DFT results

Q: What does r²SCAN give for tetragonal InZnTi2 (P4/mmm, No. 123)?
A: The states at the Fermi level per eV per atom of its element (Ti 3d) is 0.39, the states at the Fermi level per eV per atom of its element (Zn 3d) is 0.008, the states at the Fermi level per eV per atom of its element (In 5s) is 0.002 and the states at the Fermi level per eV per atom of its element (In 5p) is 0.13.

Q: What does r²SCAN give for orthorhombic AlAu5Cu2 (Pbam, No. 55)?
A: The states at the Fermi level per eV per atom of its element (Cu 3d) is 0.11, the states at the Fermi level per eV per atom of its element (Au 5d) is 0.085 and the states at the Fermi level per eV per atom of its element (Al 3p) is 0.41.